Calculations on Pt2Mg3 [P-3m1] with HSE12s yield a calculated band gap E_g of 0.0 eV.

With HSE, we obtain for ordered RbO2I0.25Cl0.75 [Imm2, No. 44] (uniaxial strain ε = -2% along [010]) a calculated E_g (direct) of 3.101 eV.

With B1WC, we obtain for AgBC4N4 [P-43m] (at 3 GPa) a mean atomic volume of 18 Å^3/atom.

Calculations on Al1 Nb1 O6 Pb2 [Amm2, No. 38] with r²SCAN yield a m_h* (harmonic average over directions) of 0.514 m0.